DFT results

We ran r²SCAN on S3 Sc1 Ti1 (#148) and found that its shear modulus is 44 GPa and its Young's modulus is 108 GPa.